{"compound": "c-In2O3", "system": "(Zn_In–V_In) defect complex, q = -1, S = 1/2, 6-fold and 6-fold coordinated In sites with mean O–In distances of 2.18 and 2.19 Å, approximate C1 symmetry", "method": "HSE06", "net spin on all the In atoms [electrons]": 0.00, "net spin on all the O atoms [electrons]": 1.00, "net spin on all the Zn atoms [electrons]": 0.00}